Computed values

Crystal	System	Method	Remark	Energy relative to the rutile phase [meV per formula unit]
anatase TiO2 with 1 Ce for Ti in 16 formula units	stress-free	r²SCAN+rVV10	this method missed its lab check; the rutile cell can't hold a distortion that may lower it; these methods wrongly put other TiO2 phases below rutile	10.8
anatase-type TiO2 with Ti-site co-doping by 1 Ga and 1 V per 16 formula units	relaxed to zero stress, lowest-energy configuration sampled	HSE06 on r²SCAN+rVV10 geometries	the same calculation in r2SCAN+rVV10 missed its lab check; these methods wrongly put other TiO2 phases below rutile	-65.9
anatase TiO2:La,W (2 La and 1 W at Ti sites, 16-formula-unit cell)	relaxed to zero stress, lowest-energy configuration sampled	r²SCAN+rVV10	this method missed its lab check; the rutile cell is partly reconstructed; the rutile cell can't hold a distortion that may lower it; these methods wrongly put other TiO2 phases below rutile	-8.8